DFT results

Formula, Symmetry, System, Method, Remark, Result
[Ni(C9H6NO)(H2O)4]⁺ in aqueous solution, -, "octahedral, triplet, ligand bound by 1 phenolic O and 1 ring N; ligand, in any protonation state: 8-hydroxyquinolinate", ωB97M-V/SMD//B3LYP-D4 with no outer waters, -, Wiberg bond order from Ni to the ligand's phenolic O 0.23; Wiberg bond order from Ni to the ligand's ring N 0.23; lowest Wiberg bond order from Ni to water 0.14; highest Wiberg bond order from Ni to water 0.15
"Hf(NEtMe)4 adsorbed on bare cubic TaN(100), distorted", -, "coverage 0.65 per nm², intact", vdW-DF2, "the thin slab distorts; the surface is metastable, as it has a lower form", shortest bond from adsorbate Hf to surface N 2.12 Å
H-terminated Si(111) (one H per surface Si atom), -, "etch step (*Si)GeHF2 + HF(g) + H2O(g) → *SiH + GeHF3(g) + H2O(g) (HF breaking the last Ge-Si back bond, with H2O as the proton's relay), 1.15 nm² cell", transition-state theory on HSE06-D3(BJ)//r2SCAN+rVV10, r2SCAN+rVV10 missed its lab check on barriers, "log10 of the rate constant of crossing the barrier in s⁻¹ (from the adsorbed state, 25 °C) -20.0; log10 of the rate constant of crossing the barrier in s⁻¹ (from the adsorbed state, 250 °C) -6.7; log10 of the rate constant of crossing the barrier in s⁻¹ (from the adsorbed state, 600 °C) 0.4"
TiC (titanium carbide), "Fm-3m, No. 225", "cleavage fracture on (110) planes, cut between atomic planes 1.53 Å apart, with Ti and C outermost on both sides", r2SCAN, -, "rigid separation energy (at a rigid opening of 1.4 Å) 5.928 J/m²; rigid separation energy (at a rigid opening of 1.9 Å) 7.129 J/m²; rigid separation energy (at a rigid opening of 2.6 Å) 7.947 J/m²; rigid separation energy (at a rigid opening of 3.6 Å) 8.345 J/m²; rigid separation energy (rigidly separated, far apart) 8.484 J/m²"